Computed values

| formula | system | functional | remark | EB for H relative to H_i 1.8 Å into a-Si₃N₄ (EF at GaN VBM, EB > 0 bound) [eV] |
|---|---|---|---|---|
| interfacial N dangling bond backed by two Si and one Ga, with H added, in Si₃N₄ on the polar faces of GaN | 1.1 Å inside the a-Si₃N₄ layer, measured from interface 1 with the Ga-face (0001) of GaN | HSE06 hybrid DFT | one site in one model; a lower structure may be missing; a form with H as a separate proton is probably lower; not checked against measurements | -2.83 |